Simulation summary

a free-standing (111) film of 5 cation layers cut from polar orthorhombic (Pca21) HfO2, polar axis c, with 1 × (O replaced by N on the positive face and H⁺ added on the negative face) per 45 Å² cell
functional: r²SCAN+rVV10
remark: the same calculation in HSE06 missed its lab check; sensitive to the arrangement of H; the k-mesh can miss a band edge
bulk-referenced ionization potential of the positively polarized surface: 6.88 eV
depth of the bulk valence band maximum below the vacuum level of the negative polar face: 6.51 eV

freestanding (111)-oriented monoclinic Hf0.5Zr0.5O2 (P21/c) thin film with a thickness of 5 cation layers, Hf and Zr in alternate planes, in-plane lattice relaxed, with areas as cut, bare
functional: one-shot HSE06 on r²SCAN+rVV10 orbitals and geometries
remark: this method missed its lab check; the k-mesh can miss a band edge
bulk-referenced ionization potential (average of the two surfaces): 7.99 eV

isolated slab with 2 metal-atom layers built from bulk non-polar Pbcn ZrO2 in the (100) orientation, indexed on a 5.0 × 5.6 × 5.2 Å cell, bare
functional: one-shot HSE06 on r²SCAN+rVV10 orbitals and geometries
remark: not checked against measurements; the Pbcn crystal isn't quite a minimum; the film left that phase as it relaxed, and what it became depends on the search; the k-mesh can miss a band edge
energy from the valence band maximum to the vacuum level (average of both surfaces): 7.69 eV
electron affinity χ (two-surface average): 1.94 eV
theoretical energy gap (counting any surface states): 5.8 eV